PbPTe3 in R-3
functional: HSE06+D3
computed smallest valence-to-conduction band separation at the same k-point: 1.32 eV
crystal density: 6.60 g/cc
energy above the lowest-energy combination of other phases: 93 meV per atom
expt.: PbPTe3 (phase not stated): density 6.73 g/cm³

IrSbS3 in Pnma
functional: HSE06+D3
computed smallest valence-to-conduction band separation at the same k-point: 1.75 eV
computed band gap with SOC: 0.99 eV
crystal density: 7.34 g/cc
energy above the lowest-energy combination of other phases: 9 meV per atom